Simulation summary

single gas-phase pair of neutral Ni and Rh atoms, lowest electronic state found, relative to the separated-atom limit by scalar-relativistic r2SCAN (remark: not checked against measurements) -> interaction energy (0.7 Å apart) 558.5 eV, interaction energy (0.8 Å apart) 319.7 eV, interaction energy (0.9 Å apart) 190.6 eV, interaction energy (1 Å apart) 115.9 eV, interaction energy (1.1 Å apart) 70.48 eV, interaction energy (1.2 Å apart) 42.39 eV
single gas-phase pair of neutral Te and Ta atoms, lowest electronic state found, relative to the separated-atom limit by scalar-relativistic Hartree-Fock (remark: not checked against measurements; lacks spin-orbit coupling, which matters here) -> interaction energy (1.1 Å apart) 198.3 eV, interaction energy (1.2 Å apart) 133.2 eV, interaction energy (1.3 Å apart) 89.76 eV, interaction energy (1.4 Å apart) 61.08 eV, interaction energy (1.5 Å apart) 41.09 eV, interaction energy (1.6 Å apart) 27.38 eV
single gas-phase pair of neutral Sc and Ir atoms, lowest electronic state found, relative to the separated-atom limit by scalar-relativistic r2SCAN (remark: not checked against measurements; lacks spin-orbit coupling, which matters here) -> interaction energy (1 Å apart) 133.1 eV, interaction energy (1.1 Å apart) 78.97 eV, interaction energy (1.2 Å apart) 45.61 eV, interaction energy (1.3 Å apart) 24.77 eV, interaction energy (1.4 Å apart) 11.85 eV, interaction energy (1.5 Å apart) 3.968 eV
single gas-phase pair of neutral Sr and Mo atoms, lowest electronic state found, relative to the separated-atom limit by scalar-relativistic CCSD(T) (remark: not checked against measurements) -> interaction energy (0.4 Å apart) 4664.9 eV, interaction energy (0.45 Å apart) 3341.8 eV, interaction energy (0.5 Å apart) 2383.4 eV, interaction energy (0.6 Å apart) 1311.9 eV, interaction energy (0.7 Å apart) 788.0 eV, interaction energy (0.8 Å apart) 494.3 eV
single gas-phase pair of neutral S and Ta atoms, lowest electronic state found, relative to the separated-atom limit by scalar-relativistic CCSD(T) (remark: not checked against measurements; lacks spin-orbit coupling, which matters here; less sure, as one determinant describes the pair poorly) -> interaction energy (1.1 Å apart) 78.95 eV
an isolated pair of neutral B and Ta atoms, lowest electronic state found, relative to the separate atoms by scalar-relativistic PBE0 (remark: not checked against measurements) -> interaction energy (0.15 Å apart) 10707.3 eV, interaction energy (0.2 Å apart) 5893.2 eV, interaction energy (0.25 Å apart) 3575.3 eV, interaction energy (0.3 Å apart) 2328.5 eV, interaction energy (0.35 Å apart) 1579.6 eV, interaction energy (0.4 Å apart) 1098.1 eV
single gas-phase pair of neutral P and Br atoms, lowest electronic state found, relative to the separated-atom limit by scalar-relativistic PBE0 (remark: not checked against measurements) -> interaction energy (1.1 Å apart) 66.04 eV, interaction energy (1.2 Å apart) 42.63 eV, interaction energy (1.3 Å apart) 26.51 eV, interaction energy (1.4 Å apart) 15.65 eV, interaction energy (1.5 Å apart) 8.457 eV, interaction energy (1.6 Å apart) 3.779 eV
single gas-phase pair of neutral In and Re atoms, lowest electronic state found, relative to the separated-atom limit by scalar-relativistic CCSD(T) (remark: not checked against measurements; lacks spin-orbit coupling, which matters here) -> interaction energy (1.1 Å apart) 182.7 eV, interaction energy (1.2 Å apart) 120.3 eV, interaction energy (1.3 Å apart) 79.81 eV, interaction energy (1.4 Å apart) 53.46 eV, interaction energy (1.5 Å apart) 35.80 eV, interaction energy (1.6 Å apart) 23.81 eV
single gas-phase pair of neutral Sr and Hf atoms, lowest electronic state found, relative to the separated-atom limit by scalar-relativistic ωB97M-V (remark: not checked against measurements; lacks spin-orbit coupling, which matters here) -> interaction energy (1.1 Å apart) 145.9 eV, interaction energy (1.2 Å apart) 96.86 eV, interaction energy (1.3 Å apart) 64.72 eV, interaction energy (1.4 Å apart) 43.79 eV, interaction energy (1.5 Å apart) 29.90 eV, interaction energy (1.6 Å apart) 20.58 eV
single gas-phase pair of neutral H and Pb atoms, lowest electronic state found, relative to the separated-atom limit by scalar-relativistic ωB97M-V (remark: not checked against measurements; lacks spin-orbit coupling, which matters here) -> interaction energy (1 Å apart) 11.04 eV, interaction energy (1.1 Å apart) 6.037 eV, interaction energy (1.2 Å apart) 2.748 eV, interaction energy (1.3 Å apart) 0.598 eV, interaction energy (1.4 Å apart) -0.786 eV, interaction energy (1.5 Å apart) -1.650 eV
single gas-phase pair of neutral La and Tl atoms, lowest electronic state found, relative to the separated-atom limit by scalar-relativistic CCSD(T) (remark: not checked against measurements; less sure, as one determinant describes the pair poorly) -> interaction energy (0.7 Å apart) 1558.8 eV
single gas-phase pair of neutral Ti and Co atoms, lowest electronic state found, relative to the separated-atom limit by scalar-relativistic ωB97M-V (remark: not checked against measurements) -> interaction energy (0.2 Å apart) 10991.1 eV, interaction energy (0.25 Å apart) 6705.4 eV, interaction energy (0.3 Å apart) 4291.1 eV, interaction energy (0.35 Å apart) 2887.6 eV, interaction energy (0.4 Å apart) 2037.7 eV, interaction energy (0.45 Å apart) 1485.9 eV
single gas-phase pair of neutral He and Y atoms, lowest electronic state found, relative to the separated-atom limit by scalar-relativistic LDA (remark: not checked against measurements) -> interaction energy (3.5 Å apart) 0.001 eV
single gas-phase pair of neutral Li and V atoms, lowest electronic state found, relative to the separated-atom limit by scalar-relativistic r2SCAN (remark: not checked against measurements; r2SCAN's free V atom has a configuration that isn't the lowest in CCSD(T)) -> interaction energy (1.1 Å apart) 11.70 eV, interaction energy (1.2 Å apart) 7.823 eV, interaction energy (1.3 Å apart) 5.357 eV, interaction energy (1.4 Å apart) 3.597 eV, interaction energy (1.5 Å apart) 2.411 eV, interaction energy (1.6 Å apart) 1.586 eV
Mn + Mn system (two neutral atoms in free space), lowest electronic state found, relative to the separated-atom limit by scalar-relativistic MP2 (remark: not checked against measurements; less sure, as one determinant describes the pair poorly) -> interaction energy (1.8 Å apart) 3.006 eV, interaction energy (2 Å apart) 2.707 eV, interaction energy (2.4 Å apart) 1.365 eV
single gas-phase pair of neutral Sc and Xe atoms, lowest electronic state found, relative to the separated-atom limit by scalar-relativistic Hartree-Fock (remark: not checked against measurements) -> interaction energy (0.6 Å apart) 1082.8 eV, interaction energy (0.7 Å apart) 652.3 eV, interaction energy (0.8 Å apart) 422.8 eV, interaction energy (0.9 Å apart) 288.2 eV, interaction energy (1 Å apart) 199.8 eV, interaction energy (1.1 Å apart) 137.5 eV
Sb + Sb system (two neutral atoms in free space), lowest electronic state found, relative to the separated-atom limit by scalar-relativistic PBE0 (remark: not checked against measurements) -> interaction energy (2.4 Å apart) -2.678 eV
an isolated pair of neutral B and Cs atoms, lowest electronic state found, relative to the separate atoms by scalar-relativistic r2SCAN (remark: not checked against measurements) -> interaction energy (0.6 Å apart) 363.3 eV, interaction energy (0.7 Å apart) 224.1 eV, interaction energy (0.8 Å apart) 146.2 eV, interaction energy (0.9 Å apart) 98.75 eV, interaction energy (1 Å apart) 67.28 eV, interaction energy (1.1 Å apart) 45.25 eV
single gas-phase pair of neutral Rb and W atoms, lowest electronic state found, relative to the separated-atom limit by scalar-relativistic MP2 (remark: not checked against measurements; lacks spin-orbit coupling, which matters here) -> interaction energy (1.1 Å apart) 144.7 eV, interaction energy (1.2 Å apart) 94.52 eV, interaction energy (1.3 Å apart) 62.64 eV, interaction energy (1.4 Å apart) 41.63 eV, interaction energy (1.5 Å apart) 27.85 eV, interaction energy (1.6 Å apart) 18.56 eV
single gas-phase pair of neutral V and Br atoms, lowest electronic state found, relative to the separated-atom limit by scalar-relativistic CCSD(T) (remark: not checked against measurements) -> interaction energy (0.4 Å apart) 2666.9 eV, interaction energy (0.45 Å apart) 1863.2 eV, interaction energy (0.5 Å apart) 1343.9 eV, interaction energy (0.6 Å apart) 762.9 eV, interaction energy (0.7 Å apart) 468.4 eV, interaction energy (0.8 Å apart) 294.5 eV
single gas-phase pair of neutral Na and Ir atoms, lowest electronic state found, relative to the separated-atom limit by scalar-relativistic LDA (remark: not checked against measurements) -> interaction energy (0.25 Å apart) 8052.4 eV, interaction energy (0.3 Å apart) 5131.4 eV, interaction energy (0.35 Å apart) 3431.4 eV, interaction energy (0.4 Å apart) 2388.9 eV, interaction energy (0.45 Å apart) 1708.5 eV, interaction energy (0.5 Å apart) 1239.6 eV
single gas-phase pair of neutral Ga and Cd atoms, lowest electronic state found, relative to the separated-atom limit by scalar-relativistic ωB97M-V (remark: not checked against measurements) -> interaction energy (2.2 Å apart) 0.829 eV, interaction energy (2.4 Å apart) 0.162 eV, interaction energy (2.6 Å apart) -0.118 eV
single gas-phase pair of neutral F and Lu atoms, lowest electronic state found, relative to the separated-atom limit by scalar-relativistic PBE0 (remark: not checked against measurements) -> interaction energy (0.5 Å apart) 926.7 eV, interaction energy (0.6 Å apart) 503.0 eV, interaction energy (0.7 Å apart) 278.0 eV, interaction energy (0.8 Å apart) 157.4 eV, interaction energy (0.9 Å apart) 91.32 eV, interaction energy (1 Å apart) 53.67 eV
single gas-phase pair of neutral Ru and Cs atoms, lowest electronic state found, relative to the separated-atom limit by scalar-relativistic Hartree-Fock (remark: not checked against measurements) -> interaction energy (2.4 Å apart) 1.995 eV
an isolated pair of neutral Ge and Pt atoms, lowest electronic state found, relative to the separate atoms by scalar-relativistic LDA (remark: not checked against measurements) -> interaction energy (0.8 Å apart) 504.3 eV, interaction energy (0.9 Å apart) 307.5 eV
single gas-phase pair of neutral Cd and Hf atoms, lowest electronic state found, relative to the separated-atom limit by scalar-relativistic ωB97M-V (remark: not checked against measurements) -> interaction energy (0.9 Å apart) 407.0 eV, interaction energy (1 Å apart) 252.7 eV
an isolated pair of neutral Cu and Mo atoms, lowest electronic state found, relative to the separate atoms by scalar-relativistic r2SCAN (remark: not checked against measurements) -> interaction energy (0.7 Å apart) 558.9 eV, interaction energy (0.8 Å apart) 319.8 eV, interaction energy (0.9 Å apart) 191.9 eV, interaction energy (1 Å apart) 118.4 eV, interaction energy (1.1 Å apart) 73.97 eV, interaction energy (1.2 Å apart) 46.44 eV
single gas-phase pair of neutral Ne and Mn atoms, lowest electronic state found, relative to the separated-atom limit by scalar-relativistic PBE0 (remark: not checked against measurements) -> interaction energy (0.4 Å apart) 1021.2 eV, interaction energy (0.45 Å apart) 715.2 eV, interaction energy (0.5 Å apart) 510.9 eV, interaction energy (0.6 Å apart) 279.1 eV, interaction energy (0.7 Å apart) 167.3 eV, interaction energy (0.8 Å apart) 108.0 eV
single gas-phase pair of neutral Fe and Ta atoms, lowest electronic state found, relative to the separated-atom limit by scalar-relativistic CCSD(T) (remark: not checked against measurements; lacks spin-orbit coupling, which matters here; less sure, as one determinant describes the pair poorly) -> interaction energy (1.6 Å apart) 0.874 eV, interaction energy (1.8 Å apart) -1.837 eV
single gas-phase pair of neutral Si and Os atoms, lowest electronic state found, relative to the separated-atom limit by scalar-relativistic r2SCAN (remark: not checked against measurements) -> interaction energy (0.25 Å apart) 9915.1 eV, interaction energy (0.3 Å apart) 6324.0 eV, interaction energy (0.35 Å apart) 4240.4 eV, interaction energy (0.4 Å apart) 2950.9 eV, interaction energy (0.45 Å apart) 2095.4 eV, interaction energy (0.5 Å apart) 1510.4 eV
an isolated pair of neutral Al and Xe atoms, lowest electronic state found, relative to the separate atoms by scalar-relativistic r2SCAN (remark: not checked against measurements) -> interaction energy (0.6 Å apart) 789.6 eV, interaction energy (0.7 Å apart) 486.5 eV, interaction energy (0.8 Å apart) 303.8 eV, interaction energy (0.9 Å apart) 197.3 eV, interaction energy (1 Å apart) 133.9 eV, interaction energy (1.1 Å apart) 94.30 eV
an isolated pair of neutral Ne and Os atoms, lowest electronic state found, relative to the separate atoms by scalar-relativistic Hartree-Fock (remark: not checked against measurements; lacks spin-orbit coupling, which matters here) -> interaction energy (1.5 Å apart) 10.52 eV, interaction energy (1.6 Å apart) 7.062 eV, interaction energy (1.8 Å apart) 3.397 eV, interaction energy (2 Å apart) 1.813 eV, interaction energy (2.2 Å apart) 1.058 eV, interaction energy (2.4 Å apart) 0.647 eV